DFT results

tetragonal MnRu5Ga4(101) surface (space group P4/mmm, No. 123), 11.7 Å film by DFT-PBEsol => γ_surf 2.70 J m-2